DFT results

Task: estimate the PBEsol on HSE06 geometries result for a F substitutional on O in polar orthorhombic HfO2 in Pca21, No. 29 (charge 0, spin 1/2, on the O site with 3 Hf at a mean 2.10 Å, about C1 symmetry, nucleus: Hf with 7 O at 2.06 to 2.25 Å, 3.16 Å from the atom with the most spin) (remark: hardly checked against measurements for such a metal; this charge is never the stable one; the electron may be partly the host's own; the orbital term is left out, and may be large; the isotropic part lacks core polarization).
Answer: ¹⁷⁷Hf isotropic hyperfine parameter a_iso 1.59 MHz and b(¹⁷⁷Hf) in A∥ = a + 2b 7.90 MHz